DFT results

| formula | space group | method | result |
|---|---|---|---|
| half-Heusler TiPtGe | F-43m | DFT-r2SCAN | mean on site force constant (Ti) 194 N/m; mean on site force constant (Pt) 217 N/m; mean on site force constant (Ge) 158 N/m |
| cesium permanganate | Pnma | DFT-r2SCAN | rms displacement along one axis at 0 K (Cs) 0.051 Å; rms displacement along one axis at 0 K (Mn) 0.053 Å; rms displacement along one axis at 0 K (O) 0.082 Å |